Within B3LYP-D4/C-PCM, the first intermediate in the aqueous cleavage of the Ga-O bond of Ga(OH)2(H2O)-OSi(OH)3 (a cluster model of a silicate of Ga) by H3PO4 (3 further explicit waters, etchant at 1 mol/L, a path on which the metal first binds the new group; at this point: with the bond whole and a new group other than water on the metal) is found to have a Ga-O distance (bond to the leaving group) of 1.837 Å.

Within RPBE//rev-vdW-DF2, the surface step Ir(acac)3* → Ir(CH₃C(O)CC(CH₃)O)(acac)2* + H* on a slab of Ir(111) carrying 3.1 preadsorbed C₂H₅ per nm² (1.61 nm² cell, acac: acetylacetonate) (remark: the barrier may be too high, as the path starts above the reactants' lowest state; the reactant is unbound in this method, so this means little) is found to have an activation barrier from the adsorbed reactant of 1.39 eV.

a single Al adatom on 4H-SiC(0001), with one H on each top Si atom was studied in PBEsol (remark: the same calculation in r2SCAN+rVV10 missed its lab check on metal adatoms), where its adsorption energy from the free atom (negative if bound) equals -0.619 eV.

The reaction SiH2(g) + Cl* → SiH2Cl* (insertion in a surface bond) at a surface Sn atom next to Ge on Cl-terminated Ge(001)-(2×1) (surface supercell of 2.56 nm²) was studied in r²SCAN+rVV10 (remark: not checked against measurements; a lower path may exist; a structure isn't fully relaxed), where its transition-state energy (relative to the separated reactants) equals -1.68 eV.

Within rev-vdW-DF2, the MoSi₂(110) surface step CH₃CHCH₃(a) → CH₃CCH₃(a) + H(a) (tetragonal phase, Mo/Si-terminated) is found to have a C-H distance in the transition state (breaking bond) of 1.86 Å, a magnitude of the transition state's imaginary frequency (rigid slab) of 571 cm-1, a net Bader charge on the adsorbate in the transition state of -0.94 e and a zero-point correction to the forward barrier of -0.15 eV.

H substituting for one Pt atom at a depth of 4.6 Å in Pt(111) (H relaxed to one side of the vacancy, including the energy of vacancy formation) was studied in RPBE on rescaled rev-vdW-DF2 geometries (remark: the same calculation in rev-vdW-DF2 missed its lab check on pure metals), where its substitution energy (H taken from gaseous ½ H2, Pt returned to solid Pt) equals 0.52 eV.

Within rev-vdW-DF2, the band of the bend of CH bonded to two C (the 5th highest in wavenumber of 9 such; 2 modes per cell) at the reacting site after the step Si-H* + SiPh(OMe)3 → Si-SiPh(OMe)2* + MeOH on H/Si(100)-(2×1) at 1 ML coverage (one H on each dimerized Si) (simulation cell of 1.2 nm²) (remark: not checked against measurements; the product may have lower forms) is found to have an infrared intensity (per cell, field normal to the surface) of 0.0 km/mol.

gaseous Co(CO)2(NO)(NCMe) (name: (acetonitrile)dicarbonyl(nitrosyl)cobalt) was studied in PBE0-D3(BJ)//ωB97X-D3(BJ) (remark: not checked against measurements; the ion may have a lower form), where its adiabatic electron affinity (the anion is in loosely held pieces) equals 1.26 eV.

Within harmonic transition-state theory on optB88-vdW//rev-vdW-DF2, dissociation of adsorbed OH into adsorbed H and O on Si-terminated Mo₃Si(110) precovered with 17.7 Si per nm² (A = 1.35 nm²) (remark: the same calculation in rev-vdW-DF2 missed its lab check on clean surfaces' barriers; the search may have missed a lower arrangement of the layer; the barrier may be too low, as DFT didn't follow the whole path) is found to have a log10 of the forward rate constant in s⁻¹ (200 °C) of 5.4, a log10 of the forward rate constant in s⁻¹ (300 °C) of 6.7 and a log10 of the forward rate constant in s⁻¹ (400 °C) of 7.6.

Nb on Ga's site in zinc-blende GaP in F-43m (net spin 2 μB at charge 0 and 1 μB at charge -1) was studied in HSE06 (remark: the spin is unsure; such values missed their lab check), where its emission width at 0 K (hole capture at charge -1) equals 0.12 eV.

antipolar orthorhombic (Pbca) ZrO2 with Si on 6.25% of the cation sites and Ti on 6.25% of the cation sites (stress-free, one quasi-random Zr28Si2Ti2O64 cell) was studied in PBEsol (remark: not checked against measurements), where its shortest edge of the pseudocubic cell equals 4.975 Å, its middle edge of the pseudocubic cell equals 5.060 Å and its longest edge of the pseudocubic cell equals 5.195 Å.

the reaction MoCp2Cl2* → MoCp2Cl* + Cl* on Mo(110) precovered with 24.0 B per nm² (A = 1.75 nm²) was studied in harmonic transition-state theory on rev-vdW-DF2 (remark: this method missed its lab check on clean surfaces' barriers; the search may have missed a lower arrangement of the layer; may be too fast, as any rise to the separated fragments isn't counted), where its log10 of the forward rate constant in s⁻¹ (200 °C) equals 9.4, its log10 of the forward rate constant in s⁻¹ (300 °C) equals 10.0, its log10 of the forward rate constant in s⁻¹ (400 °C) equals 10.5 and its log10 of the reaction probability per collision from the gas (300 °C) equals 0.0.

An O atom (bonded to 2 In, 1 Ga and 1 Zn at 1.90 to 2.28 Å) in a-InGaZnO (In:Ga:Zn = 3:1:1) (quenched, defect-free, sample ID 6) was studied in LAK on r²SCAN geometries (remark: such values missed their lab check; a learned potential made the glass; the sign means little, as η is near 1), where its quadrupole coupling C_Q of ¹⁷O equals -1.83 MHz.

Within ωB97M-V//r²SCAN+rVV10, the reaction O-H* + SbI3 → O-SbI2* + HI (first ligand exchange) on α-cristobalite SiO₂(101) with 4.9 single Si-OH groups per nm² (surface supercell of 1.63 nm²) (remark: not checked against measurements) is found to have an adsorption energy before reaction (negative if bound) of -0.82 eV, a reaction energy (from the separated reactants to the separated products) of 0.34 eV, a reaction energy (from the separated reactants to the separated products, at the best site found) of 0.10 eV, a reaction energy (from the separated reactants to the adsorbed products, before desorption) of -0.01 eV and a desorption energy of the gaseous product of 0.35 eV.

Mg/W co-doped rocksalt GaN with 6.25% Mg and 2.08% W on the cation sites (σ = 0, single SQS configuration, Ga₄₄Mg₃WN₄₈) was studied in r²SCAN+rVV10, where its effective coordination number of Ga equals 5.9, its mean bond length of Ga equals 2.105 Å, its effective coordination number of Mg equals 6.0, its mean bond length of Mg equals 2.175 Å, its effective coordination number of W equals 5.3 and its mean bond length of W equals 1.999 Å.

Within r²SCAN+rVV10, the removal of one surface atom as NH3(g) on β-Si₃N₄(0001) with 6.0 OH and 6.0 NH per nm², after adsorbing 1.3 HCl per nm² (cell area 1.50 nm²) (remark: not checked against measurements; a rebuilt layer, which a real surface needn't reach; an upper bound; the starting surface has a lower form) is found to have a removal energy (at the easiest site found, with any ligands taken from the surface) of 3.75 eV.

Within rev-vdW-DF2 on r²SCAN+rVV10 geometries, one HF molecule in amorphous Si₄₀O₇₀ (SiOₓ, x = 1.75) (lowest-energy solute site in one amorphous cell, centred 2.57 Å from the nearest atom of the solute-free host, minimum solute–host separation r(H–O) = 1.64 Å) (remark: not checked against measurements; the glass is a bond-switching model) is found to have a solution energy (from the free gas, negative if bound) of -0.45 eV.

Within LAK with a full core hole on r²SCAN geometries, an O atom (of a hydroxyl; neighbours Zn at 2.05 Å (which has 5 O), In at 2.16 Å (6 O), In at 2.63 Å (6 O); H at 0.975 Å; 0.97 Å from the defect) at interstitial H (charge +1; as a hydroxyl; nearest metals Zn at 2.4 Å, Ga at 2.5 Å, In at 2.6 Å, In at 2.9 Å and Ga at 3.0 Å) in a-InGaZnO (In:Ga:Zn = 3:2:1) (broadening width 1 eV, energies corrected to reproduce the experimental peak in ZnO) (remark: not checked against measurements; a learned potential made the glass) is found to have a peak cross-section of the O K-edge absorption (1st of 2 peaks) of 1.05 Mb and a peak cross-section of the O K-edge absorption (2nd of 2 peaks) of 1.32 Mb.

A surface Hf atom (bonded to 4 O and 2 F, and to O of the adsorbate; 1.0 Å below the adsorbate-free surface's top heavy atom) beside intact adsorbed iPrOH on fluorinated m-HfO₂(001) with 7.6 bridging F/nm² (adsorbed at an areal density of 0.95/nm²) was studied in PBEsol ΔSCF on r²SCAN+rVV10 geometries (remark: its lab check passed, but had no case like this; one of several forms of this termination; the surface is metastable, as it has a lower form; its calibration, in a metal, may not carry over; less sure for a transition metal in a compound), where its core-level Hf 4f7/2 binding energy (from the vacuum level of the adsorbate-free surface, calibrated to one measured line) equals 22.27 eV.

Within PW6B95-D3(BJ)//ωB97X-D3(BJ), the reaction of GeH₄ with H₂O₂ to form GeH₃OOH and H₂ in the gas phase (remark: the same calculation in ωB97M-V missed its lab check on activation energies) is found to have an activation enthalpy at 298 K (from separated reactants, singlet path) of 172.7 kJ/mol.

Within r²SCAN+rVV10, a C atom (bonded to 2 F and C, and to Ta of the surface; C-F 1.37 to 1.47 Å, C-C 1.51 Å, C-surface Ta 2.28 Å) of intact adsorbed hexafluorobutadiene on clean, distorted cubic TaN(100) surface (adsorbed at an areal density of 0.65/nm²) (remark: the thin slab distorts; the surface is metastable, as it has a lower form; at best metastable, as a reacted form is lower) is found to have a height above the adsorbate-free surface's top heavy atom of 1.5 Å.

Al in place of N in the a-Ta₂O₅ stack between TiN(001) electrodes, with an added 5.2 O/nm² (at interface 1, 1.5 Å from the electrode's outer plane, bonded to 5 Ti, 8.6×10¹³ per cm²) was studied in LAK (remark: one site in one model; the defect moves or rebonds away from this site), where its Bader charge of the Al atom equals 1.62 e.

Within HSE06, a vanadium interstitial in zincblende SiGe (an ordered alloy, charge +2, spin 3/2, about Td symmetry, nucleus: Si with 4 Ge at 2.40 Å, 6.07 Å from the atom with the most spin, mean of 12 alike) (remark: the isotropic part lacks core polarization) is found to have a principal ²⁹Si hyperfine value (smallest in size) of -0.72 MHz, a principal ²⁹Si hyperfine value (middle in size) of -0.76 MHz and a principal ²⁹Si hyperfine value (largest in size) of -1.24 MHz.

Within HSE06, interstitial oxygen near the interface between amorphous HfO₂ and the underlying amorphous InGa₃Zn₂O₈ (depth 0.7 Å in a-HfO₂ from interface 1, 1 O bonds at charge +2, 2 Hf + 2 Zn bonds at charge -2, Fermi level at the a-InGa₃Zn₂O₈ valence-band maximum, referenced to O₂ molecules) (remark: one site in one model; includes a wider rearrangement of the stack; not converged with the cell's size; not checked against measurements) is found to have a formation energy (charge 0) of 0.74 eV.